crystal, system, method, remark, W 4f7/2 core-level binding energy relative to E_F (calibrated against one experimental peak) [eV], W 4f7/2 binding energy shift relative to the substrate peak [eV], W 4f7/2 initial-state shift vs. the substrate line [eV], final-state (screening) contribution to the W 4f7/2 binding energy shift from the substrate line [eV]
pristine tungsten (110) substrate, "surface W atom (bonded to 10 W, and to O of the adsorbate; 0.1 Å above the adsorbate-free surface's top heavy atom) beside the adsorbed product of the step AlMe2(OiPr) → AlMe(OiPr)* + Me*, θ = 0.88 nm⁻²", r²SCAN ΔSCF on r²SCAN+rVV10 geometries, "its lab check passed, but had no case like this; the product may have lower forms", 31.45, 0.06, 0.21, -0.15